Calculated properties

r²SCAN+rVV10 predicts that Na on Mo's site in 2H-MoTe2 in P63/mmc (remark: this charge state isn't settled) has a QTAIM charge of the Na atom with the defect in the 0 charge state of 0.79 e, a QTAIM charge of the Na atom with the defect in the -1 charge state of 0.79 e and a QTAIM charge of the Na atom with the defect in the -3 charge state of 0.79 e.